ordered Hg₀.₂Cd₀.₈Se in I-4 was studied in DFT (PBEsol), where its E_form equals -0.49 eV atom⁻¹. AgHg2InSe2S2 in Cm was studied in DFT (PBEsol), where its lowest zone-center optical phonon frequency (negative if imaginary) equals 17.79 1/cm. ordered SnPbS₀.₅Se₁.₅ in R3m was studied in HSE06 hybrid DFT, where its E_form equals -0.49 eV atom⁻¹. Within BLYP, Pt₃Se₂ in R32 is found to have an electronic density of states near the Fermi level (within about 0.2 eV) of 0.378 states/eV per atom. Within DFT (PBEsol), Ba₂CuZnGe₂ in P-6m2 (remark: doubtful) is found to have a c-axis unscreened plasma energy of 0.611 eV and an out-of-plane (c-axis) ρλ product of 306.5 10⁻¹⁶ Ω m². Within DFT (PBEsol), BaAlBO3F2 in P63/m is found to have a lowest zone-center optical phonon frequency (negative if imaginary) of 75.11 1/cm, an average lattice thermal conductivity at 300 K of 2.250 W m⁻¹ K⁻¹, a κL,c(300 K) of 1.885 W m⁻¹ K⁻¹ and an isotopically pure lattice thermal conductivity κ_pure at 300 K, averaged over x, y and z of 2.279 W m⁻¹ K⁻¹. AgAlSiSe4 in I-4 (+1% uniaxial strain along [001]) was studied in r2SCAN meta-GGA, where its strain energy Es equals 0.198 meV per atom and its σ (uniaxial, tension positive) equals 0.265 GPa. Within DFT (PBEsol), CuInSn in F-43m is found to have an electronic density of states near the Fermi level (within about 0.2 eV) of 0.363 states/eV per atom, a Fermi velocity averaged over the Fermi surface of 11.74 10⁵ m/s, a G_VRH of 25.44 GPa, a VRH Young's modulus of 68.42 GPa, an elastic tensor component C11 of 113.5 GPa and an elastic tensor component C12 of 53.30 GPa. Nb2Mo3 in I4/mmm was studied in SevenNet-0 (machine-learned potential), where its volume per atom equals 16.8 Å³/atom. LiCaCl₃ in R3c was studied in HSE06 hybrid DFT, where its elastic tensor component C33 equals 34.39 GPa, its elastic tensor component C44 equals 12.12 GPa, its Poisson's ratio (Hill) equals 0.272, its isotropic aggregate VP equals 4.303 km s⁻¹, its S-wave velocity of the polycrystalline material equals 2.407 km s⁻¹ and its elastic-constant Debye temperature TD equals 277.7 K. Within DFT (PBEsol), ordered W₀.₅Mo₀.₅Ru in Pmmm is found to have a volume per atom of 14.5 Å³/atom. ZrAuCuAl in F-43m was studied in SOGGA11 (remark: without LO-TO splitting), where its top zone-centre optical mode equals 213 1/cm. Within MACE-MPA-0+D3(BJ) (machine-learned potential), BaZnPH in P3m1 (remark: without LO-TO splitting) is found to have a top zone-centre optical mode of 1112 1/cm. Within optPBE-vdW, Ti₃Te₂ in I4/mmm (same cell size and shape as Hf₃Te₂) is found to have a lowest zone-center optical phonon frequency (negative if imaginary) of 48.19 1/cm. Zr₂MoAg in P4/mmm was studied in WC, where its calculated band gap Eg equals 0.00 eV. Within r2SCAN+SOC, Pt2Cd in P-3m1 (on the lattice of Pt2Ag) is found to have an electronic density of states near the Fermi level (within about 0.2 eV) of 0.500 states/eV per atom and a Fermi velocity averaged over the Fermi surface of 6.347 10⁵ m/s. ordered AlAs₀.₈Sb₀.₂ in Imm2 was studied in DFT-LDA, where its hole eff. mass (directional harmonic avg.) equals 0.336 m₀. W2IrRu in I4/mmm was studied in MACE-MPA-0 (machine-learned potential), where its volume per atom equals 15.1 Å³/atom. Within r2SCAN+D3(BJ), SrYAl₃Ga in R3m is found to have a volume per atom of 20.9 Å³/atom. Within r2SCAN meta-GGA, Cu₂In in Cmcm (under 4 GPa) is found to have a lowest zone-center optical phonon frequency (negative if imaginary) of 91.04 1/cm. Ca₂SF₂ in P-3m1 ([0001]–[1-100] shear strain: +3%) was studied in HSEsol, where its calculated band gap Eg equals 4.64 eV. Within SevenNet-l3i5 (machine-learned potential), W₃Ru in Immm (remark: without LO-TO splitting) is found to have a top zone-centre optical mode of 209 1/cm. Within DFT (PBEsol), LiTiRhPb in F-43m (under 10 GPa) is found to have a volume per atom of 14.7 Å³/atom. Within r2SCAN meta-GGA, Mg2Cd3SSe4 in R3m (+1.5% biaxial strain in the (0001) plane) is found to have a volume per atom of 27.5 Å³/atom. Within PET-MAD-S 1.6 (machine-learned potential), BaZrN₂ in I-42d is found to have a bulk modulus of 86 GPa. Within DFT (PBEsol), ordered Hf₀.₂₅Zr₀.₂₅Ti₀.₅N in Pmm2 is found to have an E_form of -1.80 eV atom⁻¹. Within DFT (PBEsol), CrPt₂ in Immm (remark: not the ground state; doubtful) is found to have a S-wave velocity of the polycrystalline material of 2.920 km s⁻¹ and an elastic-constant Debye temperature TD of 404.4 K. Within HSE06 hybrid DFT, spinel GeSi₂N₄ is found to have a calculated minimum direct energy gap of 4.773 eV. Within DFT (PBEsol), HfPtPd₂ in P4/mmm (remark: without LO-TO splitting) is found to have a top zone-centre optical mode of 202 1/cm. ZrTi₂W in P4/mmm was studied in DFT (PBEsol), where its ab-plane ρ × λ equals 5.151 10⁻¹⁶ Ω m² and its out-of-plane (c-axis) ρλ product equals 9.399 10⁻¹⁶ Ω m². Within DFT (PBEsol), SrCuTeF in P4/nmm (+2.4% [100] uniaxial strain) is found to have a calculated minimum direct energy gap of 1.236 eV. ThCr2Si2-type LaCo₂P₂ in I4/mmm (under 4 GPa) was studied in PBEsol+DMFT, where its largest paramagnetic-state d-shell local moment at long times equals 0.350 μB, its largest instantaneous d-shell magnetic moment equals 1.402 μB and its QP mass enhancement equals 1.585.